With r2SCAN+rVV10, we obtain for rhombohedral CdCN₂ in R-3m, no. 166 a shear modulus of 21 GPa and a modulus of elasticity in tension of 59 GPa.
Calculations on Nb2Ga3 in P4/m with DFT-r2SCAN yield a ρ of 8.08 g/cm³, an E_compound − E_competing phases of 65 meV per atom, a cohesive energy of 4.61 eV/atom and a DOS at EF of 0.47 per eV per atom.